Computed values

Calculations on a neutral selenium-on-iridium antisite in La$_{8}$Ir$_{3}$Te$_{4}$Se in R$\bar{3}$m (32-atom cell) with r²SCAN yield an avg. 1NN radial relaxation around the defect (+ outward, − inward) of 0.140 Å and a largest displacement of a host atom of 0.228 Å.